{"formula": "tetragonal Zn3WN4", "sg": "I-42m, no. 121", "xc": "r²SCAN", "remark": "doubtful", "hole mass (harmonic mean over directions) [m_e]": 0.857}